Calculated properties

Crystal, Case, Theory, Remark, Result
Ru(0001) with one hcp-bound O atom per four top-layer Ru atoms (2×2 periodicity), "N atom (bonded to 2 C and Hf, and to Ru of the surface) of intact adsorbed HfCp(NMe2)3, surface coverage 0.99 nm⁻²", RPBE ΔSCF on r2SCAN+rVV10 geometries, not checked against measurements, "core-level N 1s binding-energy shift (relative to N bonded to 2 C and Hf in gaseous HfCp(NMe2)3, a mean over 3 such atoms, after adding the adsorbate-free surface's work function) 0.26 eV"
pristine copper (111) substrate, "N atom (in C2H5N; bonded to 2 C, and to Cu of the surface) of the adsorbed product of the step NMe2* → MeN=CH2* + H* (earlier: NMe2 is adsorbed alone), surface coverage 1.14 nm⁻²", RPBE ΔSCF on r2SCAN+rVV10 geometries, not checked against measurements; the product may have lower forms, "core-level N 1s binding-energy shift (relative to N bonded to H and 2 C in gaseous HNMe2, after adding the adsorbate-free surface's work function) -1.23 eV"